First-principles data

HISS run on ScAgP2Se6, sheet finished: calculated widest gap near the Fermi level = 3.133 eV, calculated gap between filled and empty levels = 3.133 eV